Computed values

Calculations on orthorhombic La<sub>4</sub>N<sub>2</sub>Te<sub>3</sub> (space group Pnma, No. 62) with r2SCAN+rVV10 yield a conduction-band effective mass along c of 0.71 m₀, a m<sub>e</sub>*[100] of 0.78 m₀ and an electron effective mass along [010] of 0.93 m₀.
With r2SCAN+rVV10, we obtain for monoclinic C<sub>4</sub>H<sub>12</sub>N<sub>4</sub>O<sub>6</sub> (space group C2/c, No. 15) an electron effective mass along [010] of 3.8 m₀, a conduction-band effective mass along c of 4.2 m₀ and an electron effective mass m* parallel to the reciprocal axis a* of 20 m₀.
Calculations on LaGaOS2 (space group Pbcm) with DFT (r2SCAN) yield an electron effective mass along [010] of 0.79 m₀, a conduction-band effective mass along c of 0.92 m₀ and a m<sub>e</sub>*[100] of 1.3 m₀.
Calculations on tetragonal InPO<sub>4</sub> (space group I-4, No. 82) with DFT (r2SCAN) yield an electron eff. mass (ab plane) of 0.64 m₀ and a conduction-band effective mass along c of 0.59 m₀.
Calculations on C5H4N4S (space group Ibam) with r2SCAN+rVV10 yield a conduction-band effective mass along c of 2.5 m₀, a m<sub>e</sub>*[100] of 2.5 m₀ and an electron effective mass along [010] of 5.3 m₀.
With DFT (r2SCAN), we obtain for Na2TlSbF6 (space group R3) an electron eff. mass (ab plane) of 0.77 m₀ and a conduction-band effective mass along c of 0.72 m₀.
With r2SCAN+rVV10, we obtain for triclinic TlPdH<sub>2</sub>F<sub>8</sub> (space group P-1, No. 2) a conduction-band effective mass at 7° from the a axis of 0.76 m₀, an electron effective mass at 20° from [1−10] of 1.0 m₀ and an electron m* at 15° relative to the a–b plane normal of 1.8 m₀.
Calculations on tetragonal Ag<sub>2</sub>HgCl<sub>4</sub> (space group I-4, No. 82) with r2SCAN+rVV10 yield an electron eff. mass (ab plane) of 0.30 m₀ and a conduction-band effective mass along c of 0.41 m₀.